NbPdZn2(1 1 0) surface (P4/mmm, #123), film 6.1 angstroms in thickness; HSE06; theoretical band gap E_g: 0.00 eV